DFT results

Task: estimate the r²SCAN result for an O atom (bonded to 4 Zn at 1.95 to 2.06 Å) in amorphous Ga-Zn oxide (Ga:Zn = 1:5) (defect-free, quenched sample 2) (remark: such values missed their lab check; a learned potential made the glass).
Answer: quadrupole coupling C_Q of ¹⁷O 1.54 MHz and field-gradient asymmetry η 0.41

Q: What does r²SCAN with semicore states give for an O atom (bonded to 2 In and 2 Zn at 1.95 to 2.17 Å) in In-Ga-Zn oxide (amorphous, 3:1:2 metal atomic ratio) (quenched, defect-free, sample ID 7) (remark: such values missed their lab check; a learned potential made the glass)?
A: The quadrupole coupling C_Q of ¹⁷O is 1.54 MHz.

Q: What does LAK on r²SCAN geometries give for an O atom (bonded to 3 In and 1 Zn at 2.07 to 2.25 Å) in amorphous InGaZnO4 of low density (5.24 g/cm³) (defect-free, quenched sample 3) (remark: such values missed their lab check; a learned potential made the glass)?
A: The quadrupole coupling C_Q of ¹⁷O is -2.74 MHz.

Q: What does LAK on r²SCAN geometries give for an O atom (bonded to 3 In and 1 Zn; 3.59 Å from the defect) at interstitial H (charge +1; as a hydroxyl; nearest metals In at 2.5 Å, In at 2.6 Å, Zn at 2.8 Å, In at 3.1 Å and Ga at 3.3 Å) in In-Ga-Zn oxide (amorphous, 10:1:1 metal atomic ratio) (remark: such values missed their lab check; a learned potential made the glass)?
A: The quadrupole coupling C_Q of ¹⁷O is 2.73 MHz.

Task: estimate the LAK on r²SCAN geometries result for an O atom (bonded to 1 In, 1 Ga and 1 Zn; to 2 In, 1 Ga and 1 Zn without the defect; 2.85 Å from the defect) at an O vacancy (charge +2; the missing O was bonded to 3 In; nearest metals In at 2.1 Å, In at 2.4 Å, In at 2.5 Å, Ga at 3.1 Å and Zn at 3.5 Å) in amorphous In-Ga-Zn oxide (In:Ga:Zn = 5:1:3) (remark: such values missed their lab check; a learned potential made the glass).
Answer: quadrupole coupling C_Q of ¹⁷O 4.50 MHz

Task: estimate the LAK on r²SCAN geometries result for an O atom (of a hydroxyl; neighbours Ga at 1.94 Å (which has 5 O), Zn at 2.03 Å (4 O); H at 0.968 Å; 0.97 Å from the defect) at interstitial H (charge +1; as a hydroxyl; nearest metals Ga at 2.5 Å, Zn at 2.5 Å, Zn at 2.6 Å, Zn at 2.7 Å and In at 2.8 Å) in In-Ga-Zn oxide (amorphous, 1:1:4 metal atomic ratio) (remark: such values missed their lab check; a learned potential made the glass).
Answer: quadrupole coupling C_Q of ¹⁷O -7.55 MHz and field-gradient asymmetry η 0.42

Q: What does LAK on r²SCAN geometries give for an O atom (bonded to 5 In at 2.18 to 2.44 Å) in In-Ga-Zn oxide (amorphous, 2:2:1 metal atomic ratio) (quenched, defect-free, sample ID 2) (remark: such values missed their lab check; a learned potential made the glass)?
A: The quadrupole coupling C_Q of ¹⁷O is 2.12 MHz.

Task: estimate the LAK on r²SCAN geometries result for an O atom (bonded to 1 Ga and 3 Zn; 3.18 Å from the defect) at an O vacancy holding one H (charge -1; as H on metal; the missing O was bonded to 4 Zn; nearest metals Zn at 1.6 Å, Zn at 1.8 Å, Zn at 1.9 Å, Zn at 2.1 Å and Zn at 2.9 Å) in amorphous Ga-Zn oxide (Ga:Zn = 1:2) (remark: such values missed their lab check; a learned potential made the glass; it may ionize in a larger cell; metals trap two of the electrons, and in HSE06 such forms are almost never as stable as charge +1; the sign means little, as η is near 1).
Answer: quadrupole coupling C_Q of ¹⁷O 3.01 MHz

Q: What does LAK on r²SCAN geometries give for an O atom (bonded to 3 In and 1 Zn; 2.95 Å from the defect) at interstitial H (charge -1; as a hydroxyl; nearest metals Zn at 2.4 Å, Zn at 2.5 Å, Zn at 2.5 Å, Zn at 2.5 Å and Zn at 2.6 Å) in amorphous In-Zn-O with In:Zn = 1:5 (remark: such values missed their lab check; a learned potential made the glass; it may ionize in a larger cell; metals trap two of the electrons, and in HSE06 such forms are almost never as stable as charge +1)?
A: The quadrupole coupling C_Q of ¹⁷O is 3.04 MHz.

Q: What does r²SCAN give for an O atom (bonded to 2 In and 2 Ga; 3.33 Å from the defect) at an O vacancy (charge 0; the missing O was bonded to 2 In and 1 Zn; nearest metals In at 1.6 Å, In at 2.3 Å, Ga at 2.8 Å, Zn at 2.9 Å and Ga at 3.4 Å) in In-Ga-Zn oxide (amorphous, 3:2:1 metal atomic ratio) (remark: such values missed their lab check; a learned potential made the glass)?
A: The quadrupole coupling C_Q of ¹⁷O is -3.01 MHz and the field-gradient asymmetry η is 0.88.

Q: What does HSE06 on r²SCAN geometries give for an O atom (bonded to 3 Zn; to 1 In and 3 Zn without the defect; 3.03 Å from the defect) at an O vacancy (charge 0; the missing O was bonded to 3 In and 1 Zn; nearest metals Zn at 1.8 Å, In at 2.0 Å, In at 2.5 Å, In at 2.7 Å and Zn at 2.8 Å) in amorphous In-Zn-O with In:Zn = 1:1 (remark: such values missed their lab check; a learned potential made the glass)?
A: The quadrupole coupling C_Q of ¹⁷O is 2.42 MHz.

Q: What does HSE06 on r²SCAN geometries give for an O atom (bonded to 2 In and 1 Ga; 2.90 Å from the defect) at an O vacancy holding two H (charge 0; as two H on metals; the missing O was bonded to 3 In; nearest metals In at 1.9 Å, In at 2.2 Å, In at 2.3 Å, Zn at 2.9 Å and Zn at 3.2 Å) in In-Ga-Zn oxide (amorphous, 4:2:3 metal atomic ratio) (remark: such values missed their lab check; a learned potential made the glass)?
A: The quadrupole coupling C_Q of ¹⁷O is 3.64 MHz.

Q: What does r²SCAN give for an O atom (bonded to 2 In and 2 Zn; to 2 In and 1 Zn without the defect; 3.24 Å from the defect) at interstitial H (charge -1; as a hydroxyl; nearest metals In at 2.6 Å, Zn at 2.7 Å, In at 2.8 Å, Zn at 2.8 Å and Zn at 2.9 Å) in amorphous In-Zn oxide (In:Zn = 1:2) (remark: such values missed their lab check; a learned potential made the glass; metals trap two of the electrons, and in HSE06 such forms are almost never as stable as charge +1; includes a lasting rearrangement of the glass)?
A: The quadrupole coupling C_Q of ¹⁷O is 4.25 MHz and the field-gradient asymmetry η is 0.21.

Task: estimate the r²SCAN result for an O atom (bonded to 1 In and 2 Ga; 2.85 Å from the defect) at interstitial H (charge -1; as H on metal; nearest metals In at 1.8 Å, Ga at 2.7 Å, In at 2.8 Å, Ga at 2.9 Å and Ga at 3.1 Å) in amorphous In-Ga-O with In:Ga = 1:1 (remark: such values missed their lab check; a learned potential made the glass; usually not the lowest form at this charge).
Answer: quadrupole coupling C_Q of ¹⁷O 4.79 MHz and field-gradient asymmetry η 0.57

Task: estimate the r²SCAN result for an O atom (bonded to 2 Ga and 1 Zn; 3.65 Å from the defect) at interstitial H (charge +1; as a hydroxyl; nearest metals Zn at 2.5 Å, In at 2.5 Å, Ga at 2.5 Å, Zn at 2.6 Å and In at 2.7 Å) in In-Ga-Zn oxide (amorphous, 1:3:2 metal atomic ratio) (remark: such values missed their lab check; a learned potential made the glass).
Answer: quadrupole coupling C_Q of ¹⁷O 5.43 MHz and field-gradient asymmetry η 0.08

Task: estimate the r²SCAN result for an O atom (bonded to 2 In and 1 Ga; 3.87 Å from the defect) at interstitial H (charge -1; as a hydroxyl; nearest metals In at 2.3 Å, Zn at 2.4 Å, In at 2.5 Å, Zn at 2.5 Å and In at 2.7 Å) in In-Ga-Zn oxide (amorphous, 4:1:1 metal atomic ratio) (remark: such values missed their lab check; a learned potential made the glass; it may ionize in a larger cell; metals trap two of the electrons, and in HSE06 such forms are almost never as stable as charge +1).
Answer: quadrupole coupling C_Q of ¹⁷O 6.04 MHz and field-gradient asymmetry η 0.37

Task: estimate the LAK on r²SCAN geometries result for an O atom (bonded to 4 In; 3.54 Å from the defect) at an O vacancy (charge 0; the missing O was bonded to 3 In and 1 Ga; nearest metals In at 1.5 Å, In at 1.9 Å, Ga at 2.4 Å, In at 2.8 Å and Zn at 3.2 Å) in In-Ga-Zn oxide (amorphous, 2:1:1 metal atomic ratio) (remark: such values missed their lab check; a learned potential made the glass; includes a lasting rearrangement of the glass).
Answer: quadrupole coupling C_Q of ¹⁷O 1.97 MHz

Task: estimate the r²SCAN result for an O atom (bonded to 4 Zn; 3.96 Å from the defect) at an O vacancy (charge 0; the missing O was bonded to 1 In and 3 Zn; nearest metals Zn at 1.6 Å, Zn at 1.8 Å, In at 1.9 Å, Zn at 3.1 Å and Zn at 3.2 Å) in amorphous In-Zn-O with In:Zn = 1:3 (remark: such values missed their lab check; a learned potential made the glass; it may ionize in a larger cell).
Answer: quadrupole coupling C_Q of ¹⁷O 2.09 MHz and field-gradient asymmetry η 0.49

Q: What does r²SCAN give for an O atom (bonded to 4 In; 2.61 Å from the defect) at an O vacancy holding two H (charge 0; as two H on metals; the missing O was bonded to 3 In; nearest metals In at 2.0 Å, In at 2.4 Å, In at 2.5 Å, In at 2.6 Å and In at 3.1 Å) in In-Ga-Zn oxide (amorphous, 5:1:6 metal atomic ratio) (remark: such values missed their lab check; a learned potential made the glass; includes a lasting rearrangement of the glass)?
A: The quadrupole coupling C_Q of ¹⁷O is 2.73 MHz and the field-gradient asymmetry η is 0.45.

Task: estimate the LAK on r²SCAN geometries result for an O atom (bonded to 2 In and 2 Zn; 1.88 Å from the defect) at an O vacancy (charge +2; the missing O was bonded to 3 In and 1 Zn; nearest metals Zn at 1.9 Å, In at 2.1 Å, In at 2.4 Å, In at 2.9 Å and In at 3.3 Å) in amorphous In-Zn-O with In:Zn = 2:1 (remark: such values missed their lab check; a learned potential made the glass; includes a lasting rearrangement of the glass).
Answer: quadrupole coupling C_Q of ¹⁷O 3.35 MHz

Task: estimate the r²SCAN result for an O atom (bonded to 2 Ga and 1 Zn; 2.48 Å from the defect) at an O vacancy holding one H (charge -1; as H on metal; the missing O was bonded to 1 In and 2 Ga; nearest metals Ga at 1.8 Å, Ga at 1.8 Å, In at 2.1 Å, Ga at 3.6 Å and Ga at 3.6 Å) in In-Ga-Zn oxide (amorphous, 2:3:1 metal atomic ratio) (remark: such values missed their lab check; a learned potential made the glass; it may ionize in a larger cell; metals trap two of the electrons, and in HSE06 such forms are almost never as stable as charge +1; the sign means little, as η is near 1).
Answer: quadrupole coupling C_Q of ¹⁷O 5.05 MHz and field-gradient asymmetry η 0.94

Q: What does HSE06 on r²SCAN geometries give for an O atom (bonded to 1 In and 2 Ga; 2.95 Å from the defect) at interstitial H (charge -1; as H on metal; nearest metals In at 1.8 Å, Ga at 2.1 Å, Ga at 3.1 Å, Ga at 3.4 Å and Ga at 3.7 Å) in amorphous In-Ga-O with In:Ga = 1:2 (remark: such values missed their lab check; a learned potential made the glass; usually not the lowest form at this charge)?
A: The quadrupole coupling C_Q of ¹⁷O is 5.14 MHz.

Task: estimate the r²SCAN result for an O atom (bonded to 4 In; 2.94 Å from the defect) at interstitial H (charge -1; as H on metal; nearest metals In at 1.8 Å, In at 1.9 Å, In at 3.2 Å, In at 3.3 Å and In at 3.4 Å) in a-In2O3 (remark: such values missed their lab check; a learned potential made the glass; usually not the lowest form at this charge; includes a lasting rearrangement of the glass).
Answer: quadrupole coupling C_Q of ¹⁷O -1.06 MHz and field-gradient asymmetry η 0.71

Task: estimate the LAK on r²SCAN geometries result for an O atom (bonded to 4 Ga at 1.82 to 2.28 Å) in a-Ga2O3 (quenched, defect-free, sample ID 2) (remark: such values missed their lab check; a learned potential made the glass).
Answer: quadrupole coupling C_Q of ¹⁷O 2.44 MHz